Simulation summary

crystal	symmetry	system	functional	γ_surf [J m⁻²]
cubic Laves phase LaMg2(1 0 0)	-	-	DFT-r2SCAN	0.91
PZT 50/50 (Pb2ZrTiO6)	I4mm	(1 1 0) facet	DFT-r2SCAN	0.90
CdI2-type platinum diselenide(0001)	-	-	r2SCAN+rVV10	0.20
Ba3Sn2(1 0 2)	P4/mbm	-	r2SCAN+rVV10	0.62
Sc5O7	C2/m	(10-2) surface	DFT-r2SCAN	1.15
HfMoZn4(1 1 1)	F-43m	-	DFT-r2SCAN	1.89
Ba2MnZn2Sb2O2	I4/mmm	(116) surface	DFT-r2SCAN	0.57
GaNbO6Sr2(1 2 1)	I4/m	-	DFT-r2SCAN	1.29